Task: estimate the r2SCAN+rVV10 result for rhombohedral Mg1 Se3 Zr1 in R-3.
Answer: atomic volume 24.0 A^3/atom

Q: What does r²SCAN give for tetragonal Fe1 Ga8 Tb2 in P4/mmm?
A: The calculated density is 7.80 g cm⁻³, the energy above the convex hull of competing phases is 20 meV per atom and the D(EF) is 0.32 per eV per atom.

Q: What does HSE06 give for monoclinic Mo1 O5 Si1 V1 in C2/c?
A: The average altermagnetic spin splitting (HSE06) is 0.071 eV.

Task: estimate the r²SCAN result for tetragonal B8 Cr5 Ta4 in I4/m.
Answer: modulus of rigidity 194.6 GPa and Young's modulus 467 GPa